Within LAK on r2SCAN geometries, an O atom (bonded to 3 Ga; 3.18 Å from the defect) at interstitial H (charge +1; as a hydroxyl; nearest metals Ga at 2.4 Å, Zn at 2.5 Å, Ga at 3.1 Å, In at 3.2 Å and Zn at 3.7 Å) in amorphous In-Ga-Zn-O (In:Ga:Zn = 3:2:1) (remark: such values missed their lab check; a learned potential made the glass) is found to have a ¹⁷O quadrupole coupling C_Q (eQV_zz/h) of 3.92 MHz. An O atom (bonded to 2 In and 1 Ga; 2.83 Å from the defect) at an O vacancy (charge +2; the missing O was bonded to 1 In and 2 Ga; nearest metals Ga at 2.4 Å, Zn at 2.7 Å, Ga at 2.7 Å, In at 2.8 Å and Zn at 2.8 Å) in amorphous phase of InGaZnO4 (3 K/ps quench) was studied in LAK on r2SCAN geometries (remark: such values missed their lab check; a learned potential made the glass), where its ¹⁷O quadrupole coupling C_Q (eQV_zz/h) equals 5.17 MHz. An O atom (bonded to 2 In and 2 Zn; 3.33 Å from the defect) at an O vacancy (charge 0; the missing O was bonded to 3 In and 1 Zn; nearest metals Zn at 1.7 Å, In at 1.8 Å, In at 2.2 Å, In at 2.6 Å and Zn at 3.5 Å) in amorphous In-Ga-Zn-O (In:Ga:Zn = 2:1:1) was studied in LAK on r2SCAN geometries (remark: such values missed their lab check; a learned potential made the glass), where its ¹⁷O quadrupole coupling C_Q (eQV_zz/h) equals -2.18 MHz. Within HSE06 on r2SCAN geometries, an O atom (bonded to 3 Ga; 2.66 Å from the defect) at an O vacancy holding one H (charge -1; as H on metal; the missing O was bonded to 3 Ga; nearest metals Ga at 1.3 Å, Ga at 2.0 Å, Ga at 2.4 Å, Ga at 3.0 Å and Ga at 3.5 Å) in amorphous Ga-Zn mixed oxide with a molar Ga-to-Zn ratio of 5:1 (remark: such values missed their lab check; a learned potential made the glass; metals trap two of the electrons, and in HSE06 such forms are almost never as stable as charge +1) is found to have a ¹⁷O quadrupole coupling C_Q (eQV_zz/h) of 5.92 MHz. Within LAK on r2SCAN geometries, an O atom (neighbours Zn at 2.01 Å (which has 3 O), Zn at 2.07 Å (4 O), Zn at 2.15 Å (4 O), In at 2.16 Å (5 O); 1.75 Å from the defect) at an O vacancy holding one H (charge +1; as H on metal; the missing O was bonded to 1 In and 3 Zn; nearest metals Zn at 1.7 Å, In at 2.1 Å, Zn at 2.2 Å, Zn at 2.5 Å and Zn at 3.1 Å) in amorphous In-Zn mixed oxide with a molar In-to-Zn ratio of 1:3 (remark: such values missed their lab check; a learned potential made the glass) is found to have a ¹⁷O quadrupole coupling C_Q (eQV_zz/h) of 2.98 MHz and an EFG tensor asymmetry of 0.61. An O atom (bonded to 1 In, 1 Ga and 1 Zn; 3.89 Å from the defect) at interstitial H (charge +1; as a hydroxyl; nearest metals Zn at 2.3 Å, Zn at 2.5 Å, In at 2.7 Å, Ga at 2.9 Å and Ga at 3.0 Å) in amorphous In-Ga-Zn-O (In:Ga:Zn = 2:2:1) was studied in LAK on r2SCAN geometries (remark: such values missed their lab check; a learned potential made the glass; includes a lasting rearrangement of the glass), where its ¹⁷O quadrupole coupling C_Q (eQV_zz/h) equals 3.63 MHz. Within r2SCAN, an O atom (bonded to 1 In and 3 Zn at 1.95 to 2.09 Å) in amorphous In-Ga-Zn-O (In:Ga:Zn = 3:1:2) (non-defective cell, melt-quench realization 2) (remark: such values missed their lab check; a learned potential made the glass) is found to have a ¹⁷O quadrupole coupling C_Q (eQV_zz/h) of 3.26 MHz and an EFG tensor asymmetry of 0.46. Within HSE06 on r2SCAN geometries, an O atom (bonded to 2 Ga and 1 Zn; 3.57 Å from the defect) at interstitial H (charge +1; as a hydroxyl; nearest metals Zn at 2.3 Å, Zn at 2.5 Å, Ga at 2.5 Å, In at 2.9 Å and Ga at 3.0 Å) in amorphous In-Ga-Zn-O (In:Ga:Zn = 1:1:2) (remark: such values missed their lab check; a learned potential made the glass) is found to have a ¹⁷O quadrupole coupling C_Q (eQV_zz/h) of 5.04 MHz. An O atom (bonded to 1 In and 3 Zn at 1.91 to 2.18 Å) (the higher in coupling of 2 such) in amorphous In-Zn mixed oxide with a molar In-to-Zn ratio of 1:2 (non-defective cell, melt-quench realization 1) was studied in HSE06 on r2SCAN geometries (remark: such values missed their lab check; a learned potential made the glass), where its ¹⁷O quadrupole coupling C_Q (eQV_zz/h) equals 4.19 MHz. Within r2SCAN, an O atom (bonded to 2 In and 1 Ga at 1.89 to 2.12 Å) in amorphous In-Ga-Zn-O (In:Ga:Zn = 4:1:1) (non-defective cell, melt-quench realization 2) (remark: such values missed their lab check; a learned potential made the glass) is found to have a ¹⁷O quadrupole coupling C_Q (eQV_zz/h) of 5.26 MHz and an EFG tensor asymmetry of 0.08. Within HSE06 on r2SCAN geometries, an O atom (bonded to 1 In and 3 Zn at 1.94 to 2.10 Å) in amorphous In-Ga-Zn-O (In:Ga:Zn = 5:1:6) (non-defective cell, melt-quench realization 1) (remark: such values missed their lab check; a learned potential made the glass) is found to have a ¹⁷O quadrupole coupling C_Q (eQV_zz/h) of 1.54 MHz. Within r2SCAN, an O atom (bonded to 2 Ga and 1 Zn at 1.80 to 1.99 Å) in amorphous Ga-Zn mixed oxide with a molar Ga-to-Zn ratio of 2:1 (non-defective cell, melt-quench realization 2) (remark: such values missed their lab check; a learned potential made the glass) is found to have a ¹⁷O quadrupole coupling C_Q (eQV_zz/h) of 6.24 MHz and an EFG tensor asymmetry of 0.22.